Simulation summary

When AgIn2AsSe2 (I-4m2) is calculated with HSE06 hybrid DFT, the volume is 28.3 Å³ per atom. When MgAl2SnO6 (R3) is calculated with DFT (PBEsol), the mean electron effective mass is 0.37 electron masses. When RuFeNi4 (Pmmm) is calculated with MS-PBEl, the density of states within about 0.2 eV of the Fermi level is 0.897 states/eV per atom, the spin polarisation near the Fermi level is -8.11 % and the largest spin moment on one atom is 2.951 μB. We ran revTPSS on Ca3Ag2Sn (P4/mmm) (on the lattice of Ca3Ag2Ga) and found that its density of states within about 0.2 eV of the Fermi level is 0.502 states/eV per atom. We ran r2SCAN+SOC on Ca3BeGe6 (Pm) and found that its volume is 22.6 Å³ per atom. When Cd5Mg3S7Te (Cm) is calculated with GLLB-SC, the mean electron effective mass is 0.23 electron masses. We ran HSE06 hybrid DFT on Ni4CuIn (F-43m) (remark: doubtful: it includes the strain energy of another functional's geometry) and found that its formation energy is 0.13 eV per atom. We ran PBEsol+D3 on cubic perovskite lanthanum indate and found that its onset of strong absorption (10 per μm) is 3.409 eV, its reflectance at 589 nm is 18.69 %, its refractive index at 589 nm is 2.523, its extinction coefficient at 589 nm is 0.008, its refractive index at 193 nm is 2.150 and its extinction coefficient at 193 nm is 1.376. We ran SevenNet-l3i5+D3(BJ) (machine-learned potential) on Sr2Sc2O5 (P4/mmm) and found that its elastic constant C44 is 42.48 GPa and its Poisson's ratio (Hill average) is 0.371. We ran r2SCAN meta-GGA on PbSnSTe (I-4m2) and found that its volume is 29.9 Å³ per atom. We ran r2SCAN+D3(BJ) on CH4N2Se (P4/nmm) (at 1 GPa) and found that its calculated band gap is 4.02 eV. When ruthenium tetroxide (C2/c) (+1% biaxial strain in the (001) plane) is calculated with r2SCAN+rVV10, the volume is 14.4 Å³ per atom. We ran PET-OMat-S (machine-learned potential) on YAuSi (P6_3/mmc) and found that its lowest optical phonon at the zone centre (negative if imaginary) is -73.06 cm⁻¹. We ran WC on Cr3CoAl4 (P4/mmm) and found that its net magnetic moment is 0.95 μB per atom. When SrCuO2 (Cmcm) (-1.2% uniaxial strain along [001]) is calculated with r2SCAN meta-GGA, the longest distance from Cu to its first shell of neighbours is 1.945 Å and the mean transverse strain is 0.300 %. When NbS (P-6m2) is calculated with MACE-MPA-0 (machine-learned potential), the formation energy is -1.00 eV per atom. We ran r2SCAN+D3(BJ) on HfZrNb2N4 (P3m1) (on the lattice of HfZrRu2N4) and found that its density of states within about 0.2 eV of the Fermi level is 0.361 states/eV per atom. When C7H5Br2NO2 (P-1) (+3% uniaxial strain along [001], other dimensions held) is calculated with MN12-SX, the calculated band gap is 3.73 eV. We ran DFT (PBEsol) on CoIr2Ge4 (C2/m) and found that its formation energy is -0.28 eV per atom. When CoPt2Pd2 (I4/mmm) is calculated with EAM (force field), the elastic constant C44 is 83.16 GPa, the Poisson's ratio (Hill average) is 0.381, the longitudinal speed of sound in a polycrystal is 4.529 km/s, the transverse speed of sound in a polycrystal is 1.988 km/s and the elastic Debye temperature is 277.6 K. When Fe2Pt3Pd7 (C2/m) (on the lattice of Fe2Pt3Ni7) is calculated with HSE06 hybrid DFT, the density of states within about 0.4 eV of the Fermi level is 0.443 states/eV per atom, the spin polarisation near the Fermi level is -40.26 % and the largest spin moment on one atom is 3.657 μB. When G-phase MnAl12 (+1.5% biaxial strain in the (001) plane) is calculated with r2SCAN meta-GGA, the density of states within about 0.4 eV of the Fermi level is 0.282 states/eV per atom, the energy relative to the unstrained cell is 4.440 meV/atom and the mean in-plane stress, positive in tension is 2.877 GPa. When CCl4 (I-42m) is calculated with r2SCAN+D3(BJ), the volume is 24.8 Å³ per atom. We ran HSE06 hybrid DFT on SrY3Mg4 (P4/mmm) and found that its lowest optical phonon at the zone centre (negative if imaginary) is 55.28 cm⁻¹.